Calculated properties

crystal & symmetry & system & method & result \\
\hline
orthorhombic SnMn$_2$S$_4$ & Cmmm, #65 & (110) surface plane, outermost layer a half-occupied layer of Mn, subsurface 2 S & r2SCAN & site-projected magnetic moment of the outermost Mn atoms 4.00 μ_B \\
orthorhombic Li$_2$KBO$_3$ & Pnma, #62 & (010) surface plane, outermost layer Li, subsurface O & r2SCAN & occupied surface-state energy relative to the VBM 0.11 eV; directionally averaged tensile surface stress 0.0 N/m \\